According to r2SCAN+rVV10, the band of the antisymmetric C-H stretch of CH3 bonded to N (the higher in wavenumber of 2 such; 3 modes per cell) at the reacting site after the step O-H* + Hf(NMe2)4 → O-Hf(NMe2)3* + HNMe2 on Si₀.₅Ge₀.₅(100) decorated with OH on each dimer's Si atom and H on its Ge atom, zigzag along the row (1.2 nm² surface cell) (remark: not checked against measurements; one random arrangement of the alloy; the product may have lower forms) has an IIR per cell (E ⊥ surface) of 6.9 km/mol. According to r2SCAN+rVV10, the reaction O-Mn(C5H5)* + N2H4 → O-Mn(NHNH2)* + CpH (co-reactant's ligand exchange; following O-H* + MnCp2 → O-Mn(C5H5)* + CpH; the grafted Mn is bonded to one O and one OH of the surface) on α-cristobalite SiO₂(101) terminated by 4.9 non-geminal single silanol groups per nm² (1.63 nm² supercell) (remark: not checked against measurements; other bonds change too; the reference surface isn't in its lowest form) has a reaction energy ΔE, separated reactants → separated products of 0.38 eV, a reaction energy from separated reactants to adsorbed products, before desorption of -0.59 eV and an E_des of the gaseous product of 0.97 eV. According to r2SCAN-D4/SMD//B3LYP-D4, Si-O bond cleavage in the borosilicate glass cluster model Si(OH)₃-OB(OH)₂ by HF together with HCl in aqueous solution (1 M pre-complexed etchant, +3 explicit H2O, associative route) (remark: this method missed its lab check) has a ΔG(separated reactants → reactant complex) at 25 °C of 13.3 kJ mol⁻¹, a Gibbs free energy difference ΔG at 25 °C of transition state 1 (Si-F formation accompanied by H transfer) with respect to the sum of the isolated reactants of 47.2 kJ mol⁻¹, a G_rel of the 1st intermediate (adduct, T = 25 °C, referenced to separated reactants) of 19.6 kJ mol⁻¹, a relative Gibbs energy of TS2 (hydrogen transfer, 25 °C, separated reactants as zero) of 26.5 kJ mol⁻¹, a G(INT2, adduct) − G(separated reactants) at 25 °C of 22.1 kJ mol⁻¹ and a G_rel of the 3rd TS (Si-O bond-breaking step, T = 25 °C, zero at isolated reactants) of 25.3 kJ mol⁻¹. According to RPBE at r2SCAN's lattice, the As–N complex (As(C)–N(C)) in diamond (carbon) (q = +1, point group Cs) has a ⟨d(N–C)⟩ over 2 C neighbors of the defect N of 1.441 Å. According to PBEsol ΔSCF on r2SCAN geometries, the Mg–vacancy complex (Mg(In)–V(P)) in zinc-blende indium phosphide (charge 0, atom: In with 3 P at 2.60 to 2.66 Å and 1 In at 3.23 Å, 2.1 Å from the defect) (remark: such values missed their lab check, which had only other elements; one k-point can split like atoms by about 0.3 eV) has an In 3d BE shift vs. pristine crystal of -0.06 eV. At the PBEsol ΔSCF on r2SCAN+rVV10 geometries level, a surface Al atom (bonded to F and 3 N; 1.7 Å below the adsorbate-free surface's top heavy atom) beside reacted SiMe3Cl (split into C3H9Si (on F) and Cl (on Al)) on (0001)-oriented AlN with three-quarters of a monolayer of fluorine atoms, referenced to the topmost aluminum layer (coverage 1.00 × 10¹⁴ cm⁻²) (remark: its lab check passed, but had no case like this; the slab has an unscreened polarization field; the slab's own field lowers the top's lines by roughly 0.55 eV against the substrate's; its calibration, in a metal, may not carry over; other products may be lower) shows an Al 2p3/2 binding energy (referenced to the vacuum level of the adsorbate-free surface, calibrated to one measured line) of 79.48 eV. At the r2SCAN+rVV10 level, a single Pt adatom on W(110), with half a layer of O in threefold hollows (2×1) (unreacted with the surface) (remark: this method missed its lab check) shows an energy gain on adsorption of an isolated atom, E(slab) + E(free atom) − E(adatom/slab) of 5.81 eV. At the HSE06 (relaxed in HSE06) level, self-trapped holes (a peroxide at charge +2) in amorphous Ga-Zn oxide (Ga:Zn = 2:1) (remark: a learned potential made the glass; not checked against measurements, and a related check on crystals missed) shows a standard deviation over sites at the top of the valence band of the effective correlation energy U of 0.37 eV. At the DD-PBE0 on HSE06 geometries level, a substitutional Bi impurity at the Y site (Bi(Y)) in cubic yttrium oxide (space group Ia3̄) (charge -1, spin 1/2, on the Y site with 6 O at a mean 2.28 Å, about C3 symmetry, nucleus: O with 4 Y at 2.25 to 2.31 Å, 3.96 Å from the atom with the most spin, mean of 3 alike) (remark: this charge is never the stable one) shows an isotropic hyperfine interaction with the oxygen-17 nucleus of -8.80 MHz, an anisotropic ¹⁷O hyperfine coupling constant b (A∥ = a + 2b) of -2.03 MHz, a ¹⁷O nuclear quadrupole coupling e²Qq/h of -0.76 MHz and a spin density integrated over the atom's Voronoi cell of 0.032 electrons. At the LAK on r2SCAN geometries level, an O atom (bonded to 3 Ga; 3.40 Å from the defect) at an O vacancy holding one H (charge +1; as H on metal; the missing O was bonded to 1 In and 2 Ga; nearest metals Ga at 1.8 Å, In at 2.3 Å, Ga at 3.0 Å, Ga at 3.6 Å and Ga at 3.7 Å) in amorphous indium-gallium oxide (1:5 In:Ga) (remark: such values missed their lab check; a learned potential made the glass; includes a lasting rearrangement of the glass) shows a ¹⁷O C_Q of 4.74 MHz. At the r²SCAN level, an In atom (bonded to 5 O; 3.20 Å from the defect) at an O vacancy with one H 2.6 Å away (charge +1; as H on metal; the missing O was bonded to 1 In and 3 Zn; the metals nearest to the vacant site are Zn at 2.4 Å, Zn at 2.6 Å, Zn at 2.7 Å, In at 2.9 Å and Zn at 3.1 Å) in amorphous indium-zinc oxide (1:5 In:Zn) (remark: not checked against measurements; a learned potential made the glass; includes a lasting rearrangement of the glass; without the cell's charged background, about 0.2 eV higher per unit of positive charge; with the core hole its sign may differ) shows an initial-state In 1s core-level shift (CLS) from the mean In binding energy in the defect-free film of -0.04 eV and a change in the atom's initial-state In 1s binding energy on introducing the defect of 0.04 eV. At the detailed balance with unit sticking on optB88-vdW//rev-vdW-DF2 level, CuCl adsorbed on Al/Cu-terminated η2-CuAl(001) (axes b < c < a) (remark: the same calculation in rev-vdW-DF2 missed its lab check on binding energies) shows a desorption rate constant at 200 °C, log10(k/s⁻¹) of -21.2, a desorption rate constant at 300 °C, log10(k/s⁻¹) of -14.7 and a desorption rate constant at 400 °C, log10(k/s⁻¹) of -10.2. According to PBE0-D3(BJ)//ωB97X-D3(BJ), gaseous CuO(hfac) (hfac: hexafluoroacetylacetonate) (remark: the singlet is spin-contaminated, so the true gap may be twice this) has a S–T gap (E_singlet − E_triplet) of 24.1 kJ mol⁻¹. According to r²SCAN, ZnSe (F-43m) with Ga on 6.25% of the Zn sites (1.4×10²¹ cm⁻³) (periodic array of neutral dopants, at the undoped r2SCAN lattice) (remark: not checked against measurements) has an average linear lattice strain if the cell were allowed to relax of 0.492 %, a dopant lattice expansion coefficient β = (Δa/a)/N of 3.58 Å3 and a calculated band gap change due to dopant-induced lattice strain alone of -0.063 eV. According to r²SCAN, Si on Hf's site next to W on Hf's site in monoclinic HfO2 (space group P21/c) (net spin 0 μB at charge +2 and 1 μB at charge +1) (remark: from an extrapolated curve; such barriers missed their lab check, and real ones can be far lower) has a classical electron capture barrier at charge +2 from the configuration coordinate diagram of 0.45 eV. According to GGA-PBEsol, polar orthorhombic (Pca2_1) HfO₂, Al on 3.12% of cation sites, Y on 3.12% of cation sites, compensating O vacancies on 1.56% of O sites (zero pressure, one Hf₃₀AlYO₆₃ SQS) (remark: not checked against measurements) has an a-axis lattice parameter of 5.234 Å, a b-axis lattice parameter of 5.026 Å and a c-axis length of 5.059 Å. At the optB86b-vdW on r2SCAN geometries level, a Zn interstitial defect (Znᵢ) in trimolybdenum silicide (space group Pm3̄n) (remark: not checked against measurements) shows a solution energy of Zn relative to bulk Zn of 5.80 eV. At the HSE level, a substitutional Co impurity at the Zr site (Co(Zr)) in monoclinic zirconia (charge +1, spin 2, about C1 symmetry, nucleus: O with 1 Co at 2.19 Å and 2 Zr at 2.25 to 2.28 Å, 2.19 Å from the atom with the most spin) (remark: a lower, rearranged state exists; the ground state is unsure) shows an isotropic hyperfine interaction with the oxygen-17 nucleus of -23.2 MHz, an anisotropic ¹⁷O hyperfine coupling constant b (A∥ = a + 2b) of -30.8 MHz, a ¹⁷O nuclear quadrupole coupling e²Qq/h of -14.8 MHz, an asymmetry parameter of the electric-field-gradient (EFG) tensor of 0.22, a spin density integrated over the atom's Voronoi cell of 0.966 electrons and a site-projected net spin of s character (PAW sphere) of 0.018 electrons. At the r2SCAN-D4/SMD//B3LYP-D4 level, the aqueous cleavage of the Si-Si bond of SiH(OSiH3)2-SiH3 (a cluster model of silicon's native oxide) by HF2⁻ with NH4⁺ (1 M pre-complexed etchant, +3 explicit H2O, associative route) (remark: this method missed its lab check) shows a ΔG(separated reactants → reactant complex) at 25 °C of 38.5 kJ mol⁻¹, a relative Gibbs free energy of TS1 (Si-F bond forming and 2 H transfers, 25 °C, separated reactants set to zero) of 49.2 kJ mol⁻¹, a free energy of the adduct intermediate relative to the isolated reactants at 25 °C of 32.6 kJ mol⁻¹, a G_rel of TS2 (Si–Si scission + 2 H transfers, 25 °C, zero at isolated reactants) of 71.6 kJ mol⁻¹ and a G(product complex) − G(separated reactants) at 25 °C of -110.5 kJ mol⁻¹. According to r2SCAN+rVV10 with PBEsol's Born charges and ε∞, BaTiO₃ in the perovskite structure with 1 H_i and 1 Ti-site In per 8 f.u. (most stable configuration found, fully relaxed, P1 symmetry, pseudocubic a ≤ b ≤ c, clamped single-domain values at 0 K) (remark: this method missed its lab check; seems to include a switch that may be irreversible; the cell is polar, so this may be a frozen ferroelectric's response) has an effective k value along a over ±1 MV/cm of 88.7, an induced dipole moment per unit volume along a at 1 MV/cm (stiffer bias polarity) of 4.03 μC cm⁻², an energy storage density at 1 MV/cm along the a axis, in the stiffer sense of 1.97 J/cm³, a field-induced polarization along a at 1 MV/cm (softer sense) of 11.51 μC cm⁻² and an a-axis stored energy density U at 1 MV/cm for the softer polarity of 4.15 J/cm³. At the r2SCAN ΔSCF on HSE06 geometries level, a Si atom (bonded to 1 S at 2.13 Å and 3 Si at 2.31 to 2.34 Å; bonded to the added S; 1.3 Å into the Si from the interface) at a Si dangling bond (backed by three Si, a model of the Pb1 centre) with added SH (charge 0; 0.4 Å into the Si from the interface) in a stack of Si₄O₅N₂ on (001) silicon (remark: atoms' shifts narrowly missed their lab check; one small model of the interface; the frozen core made Si's shifts 12% too large in test molecules) shows a ΔEB(Si 2p) relative to the same atom in the defect-free system of 0.29 eV. At the HISS level, the Fe–In complex (Fe(Ga)–In(Ga)) in hexagonal gallium nitride (spin magnetic moments of 5 and 4 μB in charge states 0 and -1, respectively, metastable in charge state -1) (remark: this method missed its lab check) shows an ε(0/−) − Ev of 2.79 eV and an Ec − ε(0/−) of 1.27 eV. According to r2SCAN with half a core hole, an O atom (neighbours Ga at 1.78 Å (which has 4 O), Ga at 1.83 Å (4 O), Zn at 2.00 Å (4 O)) in amorphous gallium-zinc oxide (1:5 Ga:Zn) (pristine, quenched model 1, 1 eV broadening, energies calibrated against the measured ZnO peak) (remark: not checked against measurements; a learned potential made the glass) has a cross section at the 1st of 3 maxima in the O K-edge NEXAFS spectrum of 1.21 Mb, a cross section at the 2nd of 3 maxima in the O K-edge NEXAFS of 0.84 Mb and an O K-edge XANES intensity at the top of peak 3 of 3 (as a cross section) of 0.47 Mb. At the HSE level, a substitutional Pd impurity at the Ga site (Pd(Ga)) in ordered Ga₀.₂₅Al₀.₇₅P (space group P4̄3m) (atomically ordered alloy) shows a most positive stable charge of 1 e and a lowest stable charge state of -2 e. At the r2SCAN ΔSCF on r2SCAN+rVV10 geometries level, a Cl atom (bonded to W, and to Co of the surface) of intact adsorbed WCl5 on bare Co(0001) (coverage 1.19 per nm²) (remark: its lab check passed, but had no case like this) shows a Cl 2p3/2 core-level binding energy relative to EF (calibrated against one experimental peak) of 198.77 eV. According to HISS, a Pt interstitial defect (Ptᵢ) in corundum (alumina) (spin magnetic moments of 1 and 0 μB in charge states -1 and -2, respectively, metastable in charge state -2) (remark: one charge is never the lowest (negative U); such values missed their lab check) has a FWHM at 0 K of the luminescence from electron capture by a centre of charge -1 of 0.55 eV and a FWHM at 0 K of the luminescence from hole capture by a centre of charge -2 of 0.59 eV. At the PBEsol on rescaled r2SCAN geometries level, the substitutional Al-Ti pair (both on Ru sites) in ruthenium (space group P6₃/mmc) (supercell with 96 lattice sites) (remark: the same calculation in r2SCAN missed its lab check on indium's pairs in Cu and Ag) shows an E_bind for the most energetically favourable geometry found (positive if bound) of 0.047 eV. At the ωB97M-V/SMD//B3LYP-D4 level, water-induced Ti–O bond scission in aqueous Ti(OH)₃-OTi(OH)₃ (a molecular model of TiO₂) (1 extra explicit H2O, pure water, hydrolysis) (remark: this method missed its lab check; includes the metal's uptake of water; the metal may hold too few waters; forms with a further bridge, which can be much lower, were left out) shows an Eel(reactant complex) − Eel(separated reactants) of -48.7 kJ mol⁻¹, an electronic barrier to Ti–O bond scission measured from the separated reactants of -12.9 kJ mol⁻¹ and an electronic energy of the post-reactive complex measured from the reactants at infinite separation of -10.9 kJ mol⁻¹. At the transition-state theory on r2SCAN+rVV10 level, the reaction Ga(C2H5)3(g) → Ga(C2H5)2* + C2H5* (dissociative adsorption; Ga(C2H5)2 goes to the Sb atom and C2H5 to the Ga atom) at two bonded surface atoms (bare Ga and bare Sb) on clean GaSb(110) surface (1.58 nm² supercell) (remark: this method missed its lab check on barriers) shows a log10 of the rate coefficient in s⁻¹ for crossing the barrier out of the adsorbed state at 400 °C of 9.6, a log10 of the rate coefficient in s⁻¹ for crossing the barrier out of the adsorbed state at 550 °C of 10.0 and a log10 of the rate coefficient in s⁻¹ for crossing the barrier out of the adsorbed state at 700 °C of 10.3. According to HSE06 + one-dimensional multiphonon theory, the Mg–Si complex (Mg(Si)–Si(N)) in beta-silicon nitride (N site surrounded by 3 Si atoms averaging 1.74 Å away, m_tot(q = -2) = 1 μB, m_tot(q = -3) = 0 μB) (remark: the pair isn't bound at some charges; the repulsion is overstated; depends on where the coupling is taken; such values missed their lab check badly, and real capture can be far faster) has a σn(T = 300 K) for direct multiphonon capture of an electron at a defect of charge -2 of 3.1e-19 cm², a σn(T = 150 K) for direct multiphonon capture of an electron at a defect of charge -2 of 8.2e-21 cm², a σn(T = 450 K) for direct multiphonon capture of an electron at a defect of charge -2 of 1.8e-18 cm², a direct multiphonon rate coefficient for electron capture at T = 300 K into the defect with initial charge q = -2 of 4.3e-12 cm³/s and an activation energy of the electron capture cross-section near 300 K, charge state -2 of 0.12 eV. According to B2GP-PLYP-D3(BJ)//ωB97X-D3(BJ), the gas-phase dissociative electron attachment e⁻ + AlMe2(hmds) → AlMe2 + hmds⁻ (hmds: bis(trimethylsilyl)amido) (remark: not checked against measurements) has a thermodynamic energy threshold E_thr at 0 K of 2.32 eV. According to harmonic transition-state theory on optB88-vdW//rev-vdW-DF2, the reaction Ir(MeCp)(chd)* → Ir(chd)* + (MeCp)* on Ir(211) precovered with 1.6 (MeCp) per nm² (1.82 nm² cell, chd: 1,3-cyclohexadiene) (remark: the same calculation in rev-vdW-DF2 missed its lab check on clean surfaces' barriers; may be too fast, as any rise to the separated fragments isn't counted) has a base-10 logarithm of the reaction probability per incident gas molecule at 300 °C, if not blocked by the layer of 0.0.